Simulation summary

With rev-vdW-DF2, we obtain for the reaction Ni(CH2CHCH2)(Cp)* + H* → Ni(Cp)* + CH3CHCH2* on Ni/Si-terminated NiSi(111) (remark: this method puts whole depositions too far uphill) an energy change of the surface reaction, each species adsorbed on its own of -2.06 eV.
With optB88-vdW//rev-vdW-DF2, we obtain for the reaction SiH4* + I* → SiH3* + HI* on Si-terminated ZrSi2(021) (axes c < a < b) (remark: not checked against measurements) an energy change of the surface reaction, each species adsorbed on its own of 0.67 eV.
Calculations on the reaction C5H7O2* + H* → Hacac at a full inhibitor layer of acetylacetone (enol) (bound by Hacac + OH* → C5H7O2* + H2O; 3.1 per nm²) on OH-terminated amorphous Ta$_2$O$_5$ (4.7 OH nm⁻²) (A = 1.27 nm² per cell) with r²SCAN+rVV10 (remark: this method missed its lab check on layers' densities and losses; one patch of a glass that a learned potential made; other bonds change too; the slab has a lower form) yield a ΔE$_{rxn}$ (separated products) of 1.11 eV.
With RPBE//rev-vdW-DF2, we obtain for Mo(NH$_3$)F$_6$* → Mo(NH$_2$)F$_6$* + H* on the Mo/N-terminated β-Mo$_2$N(001) surface (remark: this method puts whole depositions too far uphill) an energy change of the surface reaction, each species adsorbed on its own of 0.46 eV.